{"compound": "HBr over fluorinated c-Y2O3(111) (bixbyite, 9.3 F per nm²)", "system": "associative (non-dissociative) adsorption at 0.52 nm⁻²", "method": "r²SCAN+rVV10", "remark": "partly dissociated, with a bond stretched by over 18%; one of several forms of this termination; at best metastable, as a reacted form is lower in r2SCAN+rVV10; a bond of the surface opens", "shortest adsorbate–surface Br–Y distance [Å]": 3.04, "shortest adsorbate–surface H–F distance [Å]": 1.12, "Br-H(ads)···F hydrogen bond length (shortest, H···F) [Å]": 1.12, "largest change in Br-H bond length on adsorption [Å]": 0.275}